When the Rh_Mg defect in ordered Mg0.75Cd0.25Te (No. 215) (atomically ordered alloy) is calculated with r2SCAN+rVV10 (remark: this charge state isn't settled), the closest rhodium–tellurium distance, charge state +1 is 2.62 Å and the displacement of Rh from the lattice site in charge state +1 is 0.01 Å.